First-principles data

At the r2SCAN+U level, Cu5I2O12 (C2/m) (remark: the magnetic order is undecided) shows a largest atomic moment of 0.69 μB, a magnetisation of 0.00 T and a lead of parallel spins over the best other order of -49 meV per magnetic atom.